{"formula": "hexagonal Ga2S3", "sg": "P61", "case": "-1% biaxial strain in the (11-20) plane", "xc": "PET-OMat-S (machine-learned potential)", "strain energy Es [meV/atom]": 1.158, "average in-plane normal stress (+ tensile, − compressive) [GPa]": -0.825}
{"formula": "LiLa2NbO6", "sg": "P21/c, No. 14", "case": "+4.5% shear deformation between [001] and [010]", "xc": "PET-OMAD-S+D3(BJ) (machine-learned potential)", "strain energy Es [meV/atom]": 4.907, "shear stress component [GPa]": 2.708}
{"formula": "zincblende zinc sulphide", "case": "+1.6% equibiaxial strain in (110)", "xc": "vdW-DF3-opt1", "strain energy Es [meV/atom]": 4.383, "average in-plane normal stress (+ tensile, − compressive) [GPa]": 2.258}
{"formula": "tetragonal scheelite BiVO4", "sg": "I41/a", "case": "+1% uniaxial strain along [001]", "xc": "DFT (LDA)", "strain energy Es [meV/atom]": 0.500, "uniaxial stress σ (positive in tension) [GPa]": 1.267}
{"formula": "cubic spinel cadmium indate", "case": "ε_biax = +2% in the (110) plane, all other strains zero", "xc": "vdW-DF-cx", "strain energy Es [meV/atom]": 10.11, "average in-plane normal stress (+ tensile, − compressive) [GPa]": 5.509}
{"formula": "half-Heusler ZrRhBi", "case": "+2% equibiaxial strain in (001)", "xc": "DFT (PBEsol)", "strain energy Es [meV/atom]": 11.59, "average in-plane normal stress (+ tensile, − compressive) [GPa]": 4.249}
{"formula": "moganite (silica)", "case": "+1% equibiaxial strain in (010)", "xc": "DFT (r2SCAN)", "strain energy Es [meV/atom]": 0.701, "average in-plane normal stress (+ tensile, − compressive) [GPa]": 0.877}
{"formula": "Ba2CdB2O6", "sg": "C2/m, No. 12", "case": "ε = +3% along [010], all other strain components zero", "xc": "PET-OMat-S (machine-learned potential)", "strain energy Es [meV/atom]": 7.077, "uniaxial stress σ (positive in tension) [GPa]": 5.050}
{"formula": "cubic boron nitride", "case": "uniaxially strained by -1% along [111]", "xc": "DFT (PBEsol)", "strain energy Es [meV/atom]": 1.928, "uniaxial stress σ (positive in tension) [GPa]": -10.12}
{"formula": "Hf2Ge", "sg": "I4/mcm", "case": "-2% biaxial strain in the (001) plane", "xc": "DFT (PBEsol)", "remark": "doubtful", "strain energy Es [meV/atom]": 14.97}
{"formula": "In2GaAlSb3As", "sg": "P1, No. 1", "case": "-2% equibiaxial strain in (001)", "xc": "DFT (r2SCAN)", "strain energy Es [meV/atom]": 6.322, "average in-plane normal stress (+ tensile, − compressive) [GPa]": -1.719}
{"formula": "Hg4SSeTe2", "sg": "I-42m", "case": "-2.4% uniaxial strain along [110]", "xc": "hybrid DFT (HSE06)", "strain energy Es [meV/atom]": 2.501, "uniaxial stress σ (positive in tension) [GPa]": -1.100}
{"formula": "zircon (ZrSiO4)", "case": "ε_biax = +2% in the (110) plane, all other strains zero", "xc": "DFT (r2SCAN)", "strain energy Es [meV/atom]": 13.42, "average in-plane normal stress (+ tensile, − compressive) [GPa]": 9.922}
{"formula": "In4PAsSb2", "sg": "Pmm2, No. 25", "case": "-0.5% equibiaxial strain in (001)", "xc": "optPBE-vdW", "strain energy Es [meV/atom]": 0.311, "average in-plane normal stress (+ tensile, − compressive) [GPa]": -0.303}
{"formula": "zincblende mercury telluride", "case": "uniaxially strained by +1% along [111]", "xc": "HSEsol", "strain energy Es [meV/atom]": 0.527, "uniaxial stress σ (positive in tension) [GPa]": 0.598}
{"formula": "HgBe4S5", "sg": "I-4m2, No. 119", "case": "uniaxially strained by -1% along [110]", "xc": "PET-OMAD-S+D3(BJ) (machine-learned potential)", "strain energy Es [meV/atom]": 0.414, "uniaxial stress σ (positive in tension) [GPa]": -0.858}
{"formula": "Al5C3N", "sg": "P63mc, No. 186", "case": "-1% equibiaxial strain in (0001)", "xc": "DFT (r2SCAN)", "strain energy Es [meV/atom]": 3.282, "average in-plane normal stress (+ tensile, − compressive) [GPa]": -4.755}
{"formula": "TiRuFeGe", "sg": "F-43m, No. 216", "case": "uniaxially strained by +1.5% along [001]", "xc": "PET-OMat-S (machine-learned potential)", "strain energy Es [meV/atom]": 2.656, "uniaxial stress σ (positive in tension) [GPa]": 4.262}
{"formula": "In3GaAs3Sb", "sg": "Pm", "case": "-0.75% uniaxial strain along [001]", "xc": "SOGGA11", "strain energy Es [meV/atom]": 0.275, "uniaxial stress σ (positive in tension) [GPa]": -0.377}
{"formula": "ZrSi2CGe2", "sg": "Imm2, No. 44", "case": "-1.5% equibiaxial strain in (100)", "xc": "HISS", "remark": "doubtful", "strain energy Es [meV/atom]": 6.801}
{"formula": "SnGeO4", "sg": "Pmmm", "case": "+4.5% uniaxial strain along [100]", "xc": "DFT (PBEsol)", "strain energy Es [meV/atom]": 19.72, "uniaxial stress σ (positive in tension) [GPa]": 12.56}
{"formula": "beta-silicon nitride", "case": "+0.5% equibiaxial strain in (0001)", "xc": "TM", "strain energy Es [meV/atom]": 0.813, "average in-plane normal stress (+ tensile, − compressive) [GPa]": 2.811}
{"formula": "Ga4SiO8", "sg": "C2/m", "case": "+1.5% biaxial strain in the (001) plane", "xc": "PET-OMAD-S (machine-learned potential)", "strain energy Es [meV/atom]": 4.671, "average in-plane normal stress (+ tensile, − compressive) [GPa]": 4.669}
{"formula": "Al2PAs", "sg": "P3m1, No. 156", "case": "ε_biax = +2.4% in the (0001) plane, all other strains zero", "xc": "DFT (PBEsol)", "strain energy Es [meV/atom]": 14.28, "average in-plane normal stress (+ tensile, − compressive) [GPa]": 4.223}
{"formula": "RbKLi2Se2", "sg": "P4mm, No. 99", "case": "+3% equibiaxial strain in (110)", "xc": "DFT (LDA)", "strain energy Es [meV/atom]": 7.670, "average in-plane normal stress (+ tensile, − compressive) [GPa]": 1.620}
{"formula": "Y2CN2O2", "sg": "P-3m1", "case": "+4.5% shear strain between [11-20] and [1-100]", "xc": "SevenNet-l3i5 (machine-learned potential)", "strain energy Es [meV/atom]": 4.051, "shear stress component [GPa]": 2.012}
{"formula": "GaBAs2", "sg": "P3m1", "case": "+2.4% biaxial strain in the (0001) plane, other dimensions held", "xc": "SCAN", "strain energy Es [meV/atom]": 14.21, "average in-plane normal stress (+ tensile, − compressive) [GPa]": 4.921}
{"formula": "Fe4HfSi3", "sg": "P4/mmm, No. 123", "case": "-2% equibiaxial strain in (001)", "xc": "hybrid DFT (HSE06)", "strain energy Es [meV/atom]": 16.02, "average in-plane normal stress (+ tensile, − compressive) [GPa]": -11.74}
{"formula": "Ge3Si7", "sg": "R3m", "case": "+1.5% biaxial strain in the (0001) plane", "xc": "MACE-MPA-0 (machine-learned potential)", "strain energy Es [meV/atom]": 5.269, "average in-plane normal stress (+ tensile, − compressive) [GPa]": 2.581}
{"formula": "wurtzite InN", "sg": "P63mc", "case": "-2.4% uniaxial strain along [11-20]", "xc": "DFT (PBEsol)", "strain energy Es [meV/atom]": 4.461, "uniaxial stress σ (positive in tension) [GPa]": -3.741}
{"formula": "In2Al2P3As", "sg": "R3m, No. 160", "case": "+3% equibiaxial strain in (0001)", "xc": "DFT (LDA)", "strain energy Es [meV/atom]": 19.34, "average in-plane normal stress (+ tensile, − compressive) [GPa]": 4.304}
{"formula": "zincblende cadmium sulphide", "sg": "F-43m, No. 216", "case": "+3% shear deformation between [110] and [001]", "xc": "Stillinger-Weber (force field)", "strain energy Es [meV/atom]": 3.248, "shear stress component [GPa]": 1.395}